First-principles data

Formula  Space group  System  Method  Result
hexagonal LiN2 (11-20)  No. 194  -  r²SCAN+rVV10  electron work function 2.72 eV
orthorhombic GeSiO4  No. 65  -  r2SCAN  self-trapping energy of the hole polaron 0.10 eV; single-particle level of the hole polaron measured from the VBM 0.98 eV
tetragonal ZnSrF4  No. 88  -  r²SCAN+rVV10  bulk modulus B 68 GPa
trigonal Sc2LaN3  No. 164  -  HSE06  calculated band gap Eg 0.64 eV
high-temperature BaGeO3  -  -  r2SCAN  E_f -2.48 eV per atom
monoclinic AlCdSbS  No. 9  -  r²SCAN+rVV10  shear elastic modulus 23 GPa; Young's modulus E 61 GPa
Hf5NiPb3  P63/mcm  (0001) surface, no spin  r²SCAN+rVV10  surface formation energy 1.59 J/m2
orthorhombic Ru5Si3  No. 55  single cadmium impurity atom  r2SCAN  solution energy of Cd 1.32 eV; enthalpy of solution of Cd at saturation 1.32 eV; volume change per Cd solute atom 6.7 Å^3